First-principles data

PBEsol+DMFT run on CuRhZrSi2 in I-4m2, no. 119 finished: calculated band-gap energy = 0.00 eV
OFR2 run on Mo2V in Cmcm, no. 63 finished: calculated band-gap energy = 0.00 eV
hybrid DFT (HSE06) run on GaHf2N in R3m, no. 160, (11-20)-oriented surface, film thickness 9.5 Å finished: calculated band-gap energy = 0.00 eV
hybrid DFT (HSE06) run on Nb3Ta2Zr in P4/mmm, no. 123, (110)-oriented surface, film thickness 7.0 Å finished: calculated band-gap energy = 0.00 eV
AM05 run on ZnCu2SiS2Se2 in P1, no. 1 finished: calculated band-gap energy = 0.88 eV
hybrid DFT (HSE06) run on fluorite-type PtSn2 in Fm-3m, (110) surface, 11.4 Å film finished: calculated band-gap energy = 0.00 eV
DFT (r2SCAN) run on Al3Ag4 in R-3m, no. 166, (11-20)-oriented surface, film thickness 5.8 Å finished: calculated band-gap energy = 0.00 eV
hybrid DFT (HSE06) run on TaPt8 in I4/mmm, (110) surface, 17.7 Å film finished: calculated band-gap energy = 0.00 eV
hybrid DFT (HSE06) run on ScGe, (001) film, about 10 Å thick, with Y for the outermost Sc finished: calculated band-gap energy = 0.00 eV
DFT (r2SCAN) run on Rh2FeGe, slab cut parallel to the (100) plane, ~8 Å thick, indexed on the ordered crystal's axes finished: calculated band-gap energy = 0.00 eV
BEEF-vdW run on Sn3AlCa4 in I4/mcm, no. 140, (101)-oriented surface, film thickness 13.3 Å finished: calculated band-gap energy = 0.00 eV
hybrid DFT (HSE06) run on LaPdPb in P-62m, (10-10) surface, 13.4 Å film finished: calculated band-gap energy = 0.00 eV